DFT results

vacuum-separated HfO₂ (101) slab containing 8 cation planes and constructed from the non-centrosymmetric orthorhombic structure (space group Pca2_1), polar direction [001], 1×2 periodicity, adsorbed F⁻ (positive face) and F substituting for lattice O (negative face), each at 3 per 73 Å² cell by PBEsol on r2SCAN+rVV10 geometries (remark: not checked against measurements) → E(parent bulk) − E(monoclinic P21/c bulk) 60.0 meV per cation, vacuum-level shift on going from the negatively to the positively polarised face 1.13 eV
a free-standing (011) film of 5 cation layers cut from non-polar orthorhombic (Pbcn) Hf0.5Zr0.5O2, indexed on a 4.9 × 5.7 × 5.2 Å cell, Hf and Zr in alternate planes, bare by LDA on r2SCAN+rVV10 geometries (remark: not checked against measurements) → E(parent bulk) − E(monoclinic P21/c bulk) 194.4 meV per cation
vacuum-separated ZrO₂ (001) slab containing 2 cation planes and constructed from the non-centrosymmetric orthorhombic structure (space group Pca2_1), c-axis polarization, per 27 Å² cell: 1 extra OH⁻ on the positive side, 1 extra H⁺ on the negative side by one-shot HSE06 on r2SCAN+rVV10 orbitals and geometries (remark: not checked against measurements) → E(parent bulk) − E(monoclinic P21/c bulk) 62.4 meV per cation